Calculated properties

## In-doped wurtzite GaN with In on 33.3% of cation sites, (0001) film, -1% biaxial strain, one Ga32In16N48 SQS
DFT-r2SCAN results
remark: not checked against measurements
lattice constant a: 3.271 Å
lattice constant c: 5.393 Å

## Y-doped wurtzite Ga0.75Sc0.25N with Y on 2.08% of cation sites, fully relaxed, single Ga35Sc12YN48 SQS
DFT-r2SCAN results
remark: not checked against measurements
lattice constant a: 3.286 Å
lattice constant c: 5.217 Å

## B1 YAs
DFT-PBEsol results
lattice constant a: 5.748 Å
expt.: a = 5.786 Å (NaCl type)

## h-BN-like AlN with 16.7% Gd substitution on the cation sublattice, layers constrained to be planar, wz (0001) in-plane lattice, ε∥ = -3%, 1 SQS, Al40Gd8N48
DFT (LDA) results
remark: not checked against measurements
lattice constant a: 3.112 Å
lattice constant c: 5.661 Å